DFT results

(11-20)-oriented B4N2PAs surface [P3m1, no. 156], 4.4 Å thick
functional: r²SCAN
remark: doubtful: it includes the strain energy of another functional's geometry
surface energy γ: 0.10 J/m^2